Calculated properties

PBEsol+D3 predicts that a 2D sheet of LiO4I (space group I41/a) (5 layers) has a theoretical band gap of 1.17 eV.
WC predicts that the (11-20) surface of ScAlN2 (space group R-3m) (6.1 Å film) has a theoretical smallest direct gap of 1.712 eV.
PBE gives the SnSi2CGe2 (100) surface (space group I-4m2) (5.5 Å film) a work function of 4.82 eV.
PBEsol predicts that Bi on the Ge site (site 2 of 2) in Ge3Si5 (space group Pmm2) (under +1.5% of biaxial strain in the (001) plane, 1 in 12) has a lattice constant a of 3.969 Å, a lattice constant b of 7.935 Å, a lattice constant c of 5.500 Å, a mean distance from the doped site to its 4 nearest neighbours of 2.657 Å and a change in volume per atom of 0.756 %.
r²SCAN gives a neutral N interstitial in ZrHf2CN2 (space group P3m1) (24-atom cell, from the pure elements) (remark: doubtful: it includes the strain energy of another functional's geometry) a formation energy of 2.63 eV.
r2SCAN+D3(BJ) predicts that Mo3WS8 (space group Pmm2) has a theoretical widest gap near the Fermi level of 0.991 eV and a theoretical gap between filled and empty levels of 0.991 eV.
PBEsol predicts that Te on the As site in Sr3RbAsSe2 (space group P4/mmm) (1 in 4) has a lattice constant a of 6.453 Å, a lattice constant c of 6.118 Å, a mean distance from the doped site to its 6 nearest neighbours of 3.314 Å and a change in volume per atom of 1.644 %.
PBEsol predicts that the Co2CeSi2 (100) surface (space group I4/mmm) (7.8 Å film) has a surface energy of 2.00 J/m².
revPBE predicts that the zinc-blende SiGe (110) surface (space group F-43m) (9.8 Å film, hydrogen-capped) has an ionization potential of 4.47 eV.
PBE predicts that NbCrSe4 (space group P2/m) has a theoretical band gap of 0.00 eV.
r²SCAN predicts that Ge substituting for Al in Cu2InAlO4 (space group R-3m) (1 in 4) has a lattice constant a of 3.103 Å, a lattice constant c of 34.80 Å, a mean distance from the doped site to its 6 nearest neighbours of 2.092 Å and a change in volume per atom of 2.570 %.
MACE-MPA-0 (machine-learned potential) predicts that a neutral O vacancy (site 1 of 3) in anhydrous calcium sulfate (space group Pmn21) (24-atom cell, from the pure elements) has a formation energy of 2.94 eV.